First-principles data

Formula; Space group; System; Theory; Result
Cd₂SrAs₂; P3̄m1, #164; -; evGW0 from r2SCAN; Eg^dir (evGW₀) 0.96 eV
tetrarooseveltite (BiAsO₄); -; -; vdW-DF-cx; magnetization M 0.00 Bohr magnetons per atom
skutterudite IrP₃; -; -; PBEsol, quasi-harmonic to first order; "PBEsol coefficient of linear thermal expansion (CLTE) at room temperature, averaged over the three axes 4.4 ppm/K; average αL (PBEsol, 300–1000 K) 5.2 ppm/K; thermodynamic Gruneisen parameter γth from PBEsol at room temperature 1.14; PBEsol temperature derivative of pressure at constant volume at room temperature 2.40 MPa/K"
ZnCdSe₂; R3m, #160; -; an optimally tuned hybrid (PBE-based); "optimally tuned short-range exact-exchange fraction 34.1 %; quadratic spread of the Wannier function used to tune the functional 3.02 Å²"
LaGeTaO₆; P312, #149; -; r2SCAN, of the electrons alone, at long wavelengths; "refractive index 2.013; refractive index anisotropy (Δn) 0.121"
VNaSb₂; P6̄m2, #187; -; r2SCAN+rVV10; E_f -0.28 eV per atom
ZrLi₂Cs₂Te₄; C2/m, #12; -; DFT-PBEsol; volume per atom 32.2 Å^3/atom
Fe₂ReW₂; R3̄m, #166; -; DFT-r2SCAN; "density 15.55 g cm⁻³; signed distance to the hull of all other phases (positive above) 146 meV atom⁻¹; energy of cohesion 6.42 eV per atom; density of states at the Fermi level 0.49 per eV per atom"
ZnKAs; P6₃/mmc, #194; -; DFT-HSE06; computed energy band gap 1.16 eV
Sn₃ZnCuP₅; P2₁, #4; -; r2SCAN+rVV10; "m*_DOS,e 0.80 m₀; smallest principal value of the conduction-band effective mass tensor 0.29 m₀; electron effective mass in the heaviest direction 0.35 m₀; CB to CB+1 separation ΔE at the CBM k-point 0.00 eV; density of states effective mass of holes mdh 0.57 m₀; effective hole mass mh* along the direction of smallest mass 0.24 m₀"
Bi₄Sr₃I₂; I4/mmm, #139; -; r2SCAN, for the best-conducting or the mean polarisation; energy of the first plasmon for the polarisation of highest conductivity or averaged over polarisations 3.05 eV
Cd₃AsCl₃; P3̄m1, #164; -; r2SCAN+rVV10; E_f -0.96 eV per atom
stannite Cu2CdSnS4; I-42m; -; DFT-r2SCAN; volume per atom 21.2 Å^3/atom
Cs₃H₃S₂; C2, #5; -; DFT-HSE06; computed Eg (direct) 4.24 eV
Si₆IBr; Pm, #6; spin-unpolarized; r2SCAN+D4; volume per atom 24.3 Å^3/atom
Ti₃C₂; Immm, #71; -; DFT-r2SCAN; volume per atom 12.1 Å^3/atom
BiKRb₂; P6₃/mmc, #194; -; r2SCAN+rVV10; magnetization M 0.00 Bohr magnetons per atom
Zr₅Ge₃B; P6₃/mcm, #193; -; r2SCAN, Reuss's bound at 300 K; r2SCAN Reuss-averaged bulk modulus at room temperature 131.2 GPa
GaYTe₂; R3̄m, #166; -; DFT-r2SCAN; E_f -1.07 eV per atom
Ru₂NbTi; Pm3̄m, #221; -; DFT-PBEsol; volume per atom 14.8 Å^3/atom
Pd2PbBi2; I4/mmm; -; DFT-r2SCAN; magnetization M 0.00 Bohr magnetons per atom
Ni₃CsAs₃; P6₃/m, #176; -; r2SCAN+rVV10; magnetization M 0.00 Bohr magnetons per atom
Pb₂GeBr₆; P3̄1m, #162; -; rev-vdW-DF2; E_f -0.79 eV per atom
In₄MoS₂; P3m1, #156; -; r2SCAN+rVV10; "spin polarization of the current (negative for minority spin) 0.0 %; rms Fermi velocity 8.87 10⁵ m/s; smallest unscreened plasma frequency for any polarisation direction 1.83 eV; resistivity–MFP product 16.7 10⁻¹⁶ Ω m²; best-axis resistivity scaling figure of merit ρ0 × λ 12.0 10⁻¹⁶ Ω m²; resistivity–mean free path product along the least favorable axis 72.1 10⁻¹⁶ Ω m²"
PtY₄Te₃; Pm3̄m, #221; -; DFT-r2SCAN; "solar absorption efficiency of a flat surface 55 %; plasmonic figure of merit −ε′/ε″ at 633 nm 0.00; R(633 nm) 23 %; T_vis (daylight, 10 nm thick film) 69 %"
AuScSi; P6̄m2, #187; -; DFT-r2SCAN; average C_abs/V of a small sphere in water (λ = 400–700 nm) 11.5 μm² per μm³
NiSi₄; P3̄m1, #164; compare: mixture; RPBE against the same mixture; ΔE_RPBE vs. competing-phase mixture 105 meV atom⁻¹
CsOH; Cmc2₁, #36; -; r2SCAN+rVV10; "pressure dependence of the mean index of refraction d⟨n⟩/dP 20.65 10⁻³ per GPa; maximum stress-optic coefficient 11.5 per TPa; highest AO figure of merit for longitudinal acoustic waves 16.45 10⁻¹⁵ s³/kg; highest value of the Brillouin figure n⁷p²/(ρv) 180.4 10⁻⁹ m² s/kg"
GaCdLi; Pnma, #62; -; DFT-PBEsol; "density 6.10 g cm⁻³; density of states at the Fermi level 0.19 per eV per atom"
In₂RhLa; Cmcm, #63; -; DFT-r2SCAN; E_f -0.77 eV per atom
scheelite-type HfGeO₄; -; -; DFT-r2SCAN; magnetization M 0.00 Bohr magnetons per atom
MoO₂F₂; Fmm2, #42; -; DFT-HSE06; computed energy band gap 4.38 eV